DFT results

Crystal  Space group  Case  Functional  Remark  Result
monoclinic ordered LiGa0.5Al0.5O2  Pc, #7  -  PBEsol  -  shortest distance from O to its first shell of neighbours 1.774 Å; longest distance from O to its first shell of neighbours 2.028 Å
monoclinic O2SnZn  Pm, #6  -  rev-vdW-DF2  -  shortest distance from O to its first shell of neighbours 1.913 Å; longest distance from O to its first shell of neighbours 2.137 Å
monoclinic ordered Hf0.5Zr0.5O2  Pc, #7  -  LDA  -  shortest distance from O to its first shell of neighbours 2.028 Å; longest distance from O to its first shell of neighbours 2.218 Å
monoclinic Mo2O3S3  C2/m, #12  -  PBEsol  -  shortest distance from O to its first shell of neighbours 1.862 Å; longest distance from O to its first shell of neighbours 1.899 Å
monoclinic lithium niobate  C2/m, #12  -  PBE  -  shortest distance from O to its first shell of neighbours 1.950 Å; longest distance from O to its first shell of neighbours 2.083 Å
monoclinic GeO6SiTi  P2, #3  -  r²SCAN  -  shortest distance from O to its first shell of neighbours 1.613 Å; longest distance from O to its first shell of neighbours 1.804 Å
monoclinic Cs2Na2O5Sb2  Cm, #8  -  PBE  -  shortest distance from O to its first shell of neighbours 1.931 Å; longest distance from O to its first shell of neighbours 2.104 Å
HfNbTi2O8  Cm  -  PBEsol  -  shortest distance from O to its first shell of neighbours 1.797 Å; longest distance from O to its first shell of neighbours 2.292 Å
LaScO3  C2/m  -  PBE  -  shortest distance from O to its first shell of neighbours 1.975 Å; longest distance from O to its first shell of neighbours 2.644 Å
monoclinic CrMo3O12  Pm, #6  -  rVV10  doubtful  shortest distance from O to its first shell of neighbours 1.579 Å
SnWO5  Pm  -  PBE  -  shortest distance from O to its first shell of neighbours 1.807 Å; longest distance from O to its first shell of neighbours 2.207 Å
monoclinic Cu5In3O4  Pm, #6  -  PBEsol  -  shortest distance from O to its first shell of neighbours 1.816 Å; longest distance from O to its first shell of neighbours 1.938 Å
monoclinic ordered Hf0.5Ti0.5O2  Cm, #8  -  PBE  -  shortest distance from O to its first shell of neighbours 1.738 Å; longest distance from O to its first shell of neighbours 2.358 Å
rhombohedral AsCoO3  R3c, #161  (0001)-plane biaxial strain: +3%  PBEsol  doubtful  shortest distance from O to its first shell of neighbours 1.931 Å; strain normal to the (0001) plane -2.413 %
alpha-NaVO3  C2/c  -  PBEsol  -  shortest distance from O to its first shell of neighbours 1.642 Å; longest distance from O to its first shell of neighbours 1.801 Å
theta-alumina  -  -  LDA  -  shortest distance from O to its first shell of neighbours 1.751 Å; longest distance from O to its first shell of neighbours 1.982 Å
monoclinic GeHf2O6  C2, #5  -  PBE  -  shortest distance from O to its first shell of neighbours 1.759 Å; longest distance from O to its first shell of neighbours 1.957 Å
InGaAl2O6  Cm  -  PBE  -  shortest distance from O to its first shell of neighbours 1.773 Å; longest distance from O to its first shell of neighbours 2.222 Å
monoclinic La3O10Re2  C2/m, #12  -  PBE  -  shortest distance from O to its first shell of neighbours 1.893 Å; longest distance from O to its first shell of neighbours 2.060 Å
monoclinic O6Si2Ti  C2, #5  -  PBEsol  -  shortest distance from O to its first shell of neighbours 1.626 Å; longest distance from O to its first shell of neighbours 1.807 Å
farringtonite Mg3P2O8  P21/c  -  PBE  -  shortest distance from O to its first shell of neighbours 1.543 Å; longest distance from O to its first shell of neighbours 1.564 Å
σ-nickel pyrophosphate  P2_1/c, #14  -  PBEsol  not the ground state  shortest distance from O to its first shell of neighbours 1.535 Å; longest distance from O to its first shell of neighbours 1.563 Å
monoclinic AsBi4IO4  C2/m, #12  -  PBEsol  -  shortest distance from O to its first shell of neighbours 2.234 Å; longest distance from O to its first shell of neighbours 2.396 Å
Ti3O5  C2/m  -  r²SCAN  -  shortest distance from O to its first shell of neighbours 1.876 Å; longest distance from O to its first shell of neighbours 2.177 Å
tetragonal CsO2  I4/mmm  at 2 GPa  r²SCAN  doubtful: two programs disagree under PBEsol  shortest distance from O to its first shell of neighbours 1.339 Å; longest distance from O to its first shell of neighbours 1.339 Å
monoclinic MoNbO8Ti2  C2/m, #12  -  PBEsol  -  shortest distance from O to its first shell of neighbours 1.956 Å; longest distance from O to its first shell of neighbours 2.030 Å
monoclinic CGeLi4O6  C2, #5  -  r²SCAN  -  shortest distance from O to its first shell of neighbours 1.274 Å; longest distance from O to its first shell of neighbours 1.955 Å
monoclinic AsO8TaY2  Cm, #8  -  PBE  -  shortest distance from O to its first shell of neighbours 1.746 Å; longest distance from O to its first shell of neighbours 2.345 Å
monoclinic NbO5V  Cm, #8  (001)-plane biaxial strain: +3%  PBEsol  doubtful  shortest distance from O to its first shell of neighbours 1.607 Å; longest distance from O to its first shell of neighbours 2.155 Å
monoclinic Co3LiNa2O6  C2/m, #12  -  PBE  -  shortest distance from O to its first shell of neighbours 1.932 Å; longest distance from O to its first shell of neighbours 1.978 Å
orthorhombic AuCu3O8  Amm2, #38  at a pressure of 8 GPa  PBE+D3(BJ)  doubtful  shortest distance from O to its first shell of neighbours 1.873 Å; longest distance from O to its first shell of neighbours 2.035 Å
Nb2O5  P21/m  -  PBE+D3(BJ)  -  shortest distance from O to its first shell of neighbours 1.717 Å; longest distance from O to its first shell of neighbours 2.197 Å